DFT results

harmonic transition-state theory on RPBE//rev-vdW-DF2 run on *SiCl3 → *SiCl2 + *Cl on the Si/Ti-terminated Ti5Si3(0001) facet (remark: the program warned about an electronic state; the barrier may be too low, as DFT didn't follow the whole path) finished: 200 °C forward rate constant, log10(k/s⁻¹) = 5.9, 300 °C forward rate constant, log10(k/s⁻¹) = 7.2, 400 °C forward rate constant, log10(k/s⁻¹) = 8.0, log10 of the site-normalized backward rate constant in s⁻¹ at unit coverages, 300 °C = -3.8
r²SCAN+rVV10 run on antipolar orthorhombic (Pbca) HfO2 with La on 6.25% of the cation sites and compensating vacancies on 1.56% of the O sites, clamped to the polar phase's (001) plane at -2% biaxial strain, in its own lowest orientation, one quasi-random Hf30La2O63 cell finished: average effective coordination number of La = 6.5, mean bond distance of La to its bonded neighbours = 2.384 angstrom, average effective coordination number of Hf = 6.7, mean bond distance of Hf to its bonded neighbours = 2.132 angstrom, average effective coordination number of O = 3.4, mean bond distance of O to its bonded neighbours = 2.136 angstrom
LAK on r²SCAN geometries run on amorphous gallium-zinc oxide (1:2 Ga:Zn), Ga atom (bonded to 4 O; 3.93 Å from the defect) at an O vacancy holding two H (charge +2; as one H on metal and a hydroxyl; the missing O was bonded to 1 Ga and 3 Zn; nearest metals Ga at 1.7 Å, Zn at 2.3 Å, Zn at 2.8 Å, Zn at 3.0 Å and Zn at 3.4 Å) (remark: such values missed their lab check; a learned potential made the glass) finished: ⁷¹Ga QCC (C_Q) = 15.3 MHz
r2SCAN run on a-InGaZnO (In:Ga:Zn = 1:4:1), Ga atom (bonded to 5 O at 1.86 to 2.09 Å), melt-quench model no. 6, without defects (remark: such values missed their lab check; a learned potential made the glass) finished: ⁷¹Ga QCC (C_Q) = 20.0 MHz, quadrupole asymmetry parameter η = 0.59
ωB97X-D3(BJ) run on the transition state of the gas-phase abstraction RhH(CO)4 + CF3 → Rh(CO)4 + CHF3, doublet path finished: Rh···H separation in the bond undergoing cleavage = 1.59 angstrom, Mayer bond order of the breaking Rh–H bond = 0.71, bond-forming C···H distance = 2.12 angstrom, Mayer bond order of the developing carbon–hydrogen bond = 0.10
HSE06 on r²SCAN geometries run on amorphous indium-gallium oxide (2:1 In:Ga), In atom (with a share of the trapped electrons; neighbours O at 2.15, 2.26 and 2.31 Å; nearest metal Ga at 2.86 Å; 1.5 Å from the defect) at an O vacancy (charge 0; the missing O was bonded to 1 In and 2 Ga; nearest metals In at 1.5 Å, Ga at 1.9 Å, In at 3.2 Å, Ga at 3.2 Å and Ga at 3.4 Å) (remark: such values missed their lab check, which had only other elements; a learned potential made the glass; includes a lasting rearrangement of the glass; the sign means little, as η is near 1) finished: C_Q(¹¹⁵In) = 387 MHz, quadrupole asymmetry parameter η = 0.89
ωB97X-D3(BJ) run on gaseous SeCl(NHtBu)⁺, doublet, cation of: (tert-butylamido)chloroselenium (remark: the ion is at best metastable) finished: ZPE correction = 3.814 eV
RPBE on r²SCAN geometries run on excess In atom in non-crystalline Ru37Ta37N26, relaxed from the largest voids, site-averaged (remark: not checked against measurements; a learned potential made the glass) finished: solution energy relative to bulk In = 1.90 eV